DFT results

With r2SCAN with HSE06 band edges, we obtain for O-site H in ferroelectric orthorhombic ZrO$_{2}$ (site 4a at 0.13 0.43 0.36, in the growth that favours it most) (remark: further charges may be stable) a charge-state +1 formation energy (E$_{F}$ at the VB maximum) of -3.52 eV, a charge-state 0 formation energy (E$_{F}$ at the VB maximum) of 1.22 eV and a charge-state -1 formation energy (E$_{F}$ at the VB maximum) of 6.04 eV.
With r2SCAN, we obtain for a random alloy of Co$_{2}$Fe$_{0.25}$Zr$_{0.75}$Al [#225] an enthalpy of formation of -0.43 eV/atom.
With r2SCAN+rVV10 with HSE06 band edges, we obtain for Bi-site O in Ba$_{2}$CaBi$_{2}$ [#36] (site 4a at 0 0.18 0.74, in the growth that favours it most) a formation energy with the Fermi level at midgap of 1.91 eV.
With r2SCAN with HSE06 band edges, we obtain for interstitial O in Sr2Zr3O8 [C2/m] (in the growth that favours it most) (remark: further charges may be stable) a formation energy with the Fermi level at midgap of 1.38 eV.
With r2SCAN with HSE06 band edges, we obtain for a Ga-on-Al antisite in Ga$_{3}$Al$_{2}$P$_{3}$S$_{3}$ [#25] a transition level ε(0/+) measured from the VBM of 0.19 eV and a transition level ε(0/+) measured down from the CBM of 2.48 eV.
Calculations on SnSeS [#186] with r2SCAN+rVV10 yield an exfoliation energy (E$_{exf}$) of 16.9 meV/Å^2, an exfoliation energy of 68 meV per atom and a vacuum level shift ΔE$_{vac}$ across the layer of 0.30 eV.
Calculations on a Rb$_{2}$WO$_{4}$(001) slab [#12] (terminated by 2 O over W, from the bulk band edges) with HSE06 yield an ionisation energy of 7.96 eV.
Calculations on a dilute Al solute in TaPd [#129] with r2SCAN (remark: it replaces Ta; with a chemical potential of -0.13 eV for the replaced atom) yield a solution energy relative to the elemental solute of -0.92 eV.
With r2SCAN+rVV10, we obtain for the (10-12) surface of CaMg2Sb2 [P-3m1] (ending in half a plane of Ca over Mg) an outward displacement of the outermost Ca atoms relative to the slab centre of -0.27 Å.
Calculations on S-site N in CuBSeS [#9] with r2SCAN with HSE06 band edges yield a transition level ε(−/0) measured from the VBM of 0.07 eV and a transition level ε(−/0) measured down from the CBM of 2.31 eV.
Calculations on a neutral Pd vacancy in Ba$_{2}$Pd$_{2}$Al$_{3}$ [#12] (Pd-rich) with r2SCAN yield a ΔE$_{f}$ of 2.46 eV.
With r2SCAN+U, we obtain for a TaVO$_{4}$(010) slab [#12] (terminated by half a plane of TaVO$_{4}$ over TaVO$_{4}$, from the bulk band edges) an ionisation energy of 5.13 eV.
Calculations on the (010) surface of W4O10(PO4) [P212121] (ending in WO5 (out of W3O9) over W2O10P2) with r2SCAN yield a vacuum work function of 7.33 eV.
Calculations on a C$_{10}$H$_{14}$CdN$_{4}$O$_{4}$(011) slab [#2] (terminated by H over H (out of NH$_{2}$), C, C (out of CN), C, H, N (out of CN), NH (out of NH$_{2}$), H and C) with r2SCAN+rVV10 yield a γ$_{surf}$ of 0.16 J m⁻².
Calculations on the (10-1) surface of TeSeO [P21/m] (ending in Te over O) with r2SCAN+rVV10 yield a mean of the two principal surface stresses (tension positive) of -0.1 N/m.
Calculations on O-site F in β-V$_{2}$O$_{5}$ [#11] (site 2e at 0.68 0.25 0.0) with HSE06 (remark: further charges may be stable) yield a transition level ε(0/+) measured from the VBM of 2.07 eV and a transition level ε(0/+) measured down from the CBM of 0.82 eV.